Computed values

With r²SCAN+rVV10, we obtain for a Nb atom occupying a Ti lattice site in C15 TiCo2 (space group Fd-3m) (substituted fraction x = 1/8) a substitution energy of 0.48 eV.
Calculations on a Pb atom occupying a Li lattice site in RbLiMoO4 (space group Cc) (substituted fraction x = 1/4) with HSE06 yield a substitution energy of 4.39 eV.
Calculations on Zr substituting for In in InBi (space group P4/nmm) (1 in 16) with LDA (remark: doubtful: it includes the strain energy of another functional's geometry) yield a substitution energy of 0.19 eV.
With r²SCAN+rVV10, we obtain for Ir at a substitutional site in Si-III (substituted fraction x = 1/64) (remark: doubtful) a substitution energy of -0.19 eV.
With LDA, we obtain for an Al atom occupying a Sn lattice site (site 2 of 2) in ScRu4Sn3 (space group I4/mmm) (substituted fraction x = 1/12) (remark: doubtful: it includes the strain energy of another functional's geometry) a substitution energy of -0.79 eV.
With r²SCAN+SOC, we obtain for a Li atom occupying a Pt lattice site in Pt2CuAl (space group P4/mmm) (substituted fraction x = 1/16) (remark: doubtful: it includes the strain energy of another functional's geometry) a substitution energy of 0.61 eV.
With LDA, we obtain for a Sb atom occupying a Se lattice site (site 1 of 5) in Mg2Cd4SSe5 (space group Pm) (substituted fraction x = 1/10) (remark: doubtful) a substitution energy of 2.75 eV.
With PET-OMat-S (machine-learned potential), we obtain for a Si atom occupying an In lattice site in NaInSe2 (space group R-3m) (substituted fraction x = 1/7) a substitution energy of 1.28 eV.
Calculations on a Si atom occupying an Al lattice site (site 2 of 5) in MgLa2Al7 (space group P-4m2) (substituted fraction x = 1/28) with MS1 (remark: doubtful: it includes the strain energy of another functional's geometry) yield a substitution energy of 0.62 eV.
Calculations on a Si atom occupying a Ge lattice site (site 2 of 3) in LaYRh2Ge4 (space group C2/m) (substituted fraction x = 1/16) with PET-OMAD-S (machine-learned potential) yield a substitution energy of -0.03 eV.
Calculations on an Al atom occupying a Mg lattice site in MgV2O4 (space group I41/amd) (substituted fraction x = 1/4) with HSE06 (remark: not the ground state; doubtful: it includes the strain energy of another functional's geometry) yield a substitution energy of -0.24 eV.
Calculations on a Pb atom occupying a P lattice site in ZrP2S6 (space group P42/m) (substituted fraction x = 1/8) with PBEsol yield a substitution energy of 2.58 eV.
With PBEsol, we obtain for a Gd atom occupying a Ta lattice site in α-Ta2C (space group P-3m1) (substituted fraction x = 1/18) a substitution energy of 2.40 eV.
With r²SCAN+rVV10, we obtain for a Cu atom occupying a Rh lattice site in Rh2Pd (space group I4/mmm) (substituted fraction x = 1/18) a substitution energy of 0.06 eV.
Calculations on a Ni atom occupying a Cu lattice site in L12 AuCu3 (substituted fraction x = 1/24) with r²SCAN+rVV10 yield a substitution energy of 0.15 eV.
Calculations on a Co atom occupying a Mg lattice site in MgAl2O4 spinel (space group Fd-3m) (substituted fraction x = 1/8) with HSE06 (remark: doubtful: it includes the strain energy of another functional's geometry) yield a substitution energy of 2.42 eV.